Calculated properties

According to PBEsol ΔSCF on r2SCAN geometries, the sodium-chlorine pair (Na_Cu–Cl_O) in Cu₂O (Pn3̄m) (charge +1, atom: Cl with 3 Cu at 2.11 to 2.18 Å and 1 Na at 2.51 Å, part of the defect) (remark: such values missed their lab check, which had only other elements) has a Cl 2p core-level shift with respect to Cl_O in the +1 charge state of -0.66 eV. At the optB88-vdW on rev-vdW-DF2 geometries level, an ordered monolayer of the phosphonic acid C10H6F17O3P (R-PO(OH)2 → RPO3* + H2, R = 1H,1H,2H,2H-perfluorodecyl) on (111) face of bare silver (2.32 molecules per nm², 1 per cell) (remark: not checked against measurements) shows a per-molecule reaction energy ΔE_r (from the uncoated surface and gaseous reactant, ΔE_r < 0 favorable) of -1.04 eV. According to r2SCAN with half a core hole, the mean spectrum of 64 random O atoms in non-crystalline Ga₂O₃ (defect-free, 1 eV broadening, energy scale calibrated to ZnO's measured peak) (remark: not checked against measurements; a learned potential made the glass) has a σ_peak (O K-edge absorption, 1st of 2 peaks) of 0.99 Mb and an O K-edge absorption cross section at the 2nd of 2 peaks of 0.96 Mb. According to hybrid DFT (HSE06), an interstitial O defect in the near-interface region of model 3 of the SiO₂/Si(001) stack (0.1 Å into the Si from interface 1, bonded to 2 Si at charge 0, bonded to 2 Si at charge -2) (remark: one site in one model; its rebonding leaves an atom further out short of a bond; this method missed its lab check) has an effective correlation energy U (negative for negative-U behavior), charge state -1 of -2.76 eV.